Calculated properties

[r2SCAN with a full core hole] a-InGaZnO4, O atom (neighbours Ga at 1.94 Å (which has 5 O), In at 2.28 Å (6 O), In at 2.33 Å (5 O), Zn at 2.34 Å (5 O), In at 2.43 Å (6 O)), no defects, quench #6, broadening = 1 eV, energy calibrated to expt. ZnO peak (remark: such values missed their lab check; a learned potential made the glass): leading-edge position of the O K-edge XAS at σ_abs = 0.25 Mb = 531.89 eV, O K-edge XAS centroid (528–548 eV) = 537.96 eV, energy of the 1st of 3 peaks in the oxygen K-edge X-ray absorption spectrum = 533.4 eV, O K-edge photoabsorption peak location (no. 2 of 3) = 534.9 eV, position of the 3rd of 3 oxygen K-edge X-ray absorption peaks = 537.4 eV
[HSE06 + one-dimensional multiphonon theory] alpha-quartz SiO2 (P3221), As on Si's site, net spin 0 μB at charge +1 and 1 μB at charge 0 (remark: one charge is never the lowest (negative U); such values missed their lab check badly, and real capture can be far faster): σp(T = 300 K) for direct multiphonon capture of a hole at a defect of charge 0 = 2.4e-20 cm², σp(T = 150 K) for direct multiphonon capture of a hole at a defect of charge 0 = 9.3e-21 cm², σp(T = 450 K) for direct multiphonon capture of a hole at a defect of charge 0 = 7e-20 cm², hole capture coefficient Cp at 300 K by direct multiphonon capture, initial charge state 0 = 1.4e-13 cm³/s, local Arrhenius activation energy of the cross-section for capturing a hole at charge 0, near 300 K = 0.06 eV